Calculated properties

crystal	case	functional	electric quadrupole interaction constant eQV_zz/h of O-17 [MHz]	net spin within the atom's Voronoi cell [electrons]
monoclinic hafnium oxide	Mn incorporated on the Hf sublattice (Mn_Hf), charge -2, spin 5/2, about C1 symmetry, nucleus: O with 3 Hf at 2.09 to 2.15 Å and 1 Mn at 2.44 Å, 2.44 Å from the atom with the most spin	r2SCAN on HSE06 geometries	1.51	0.033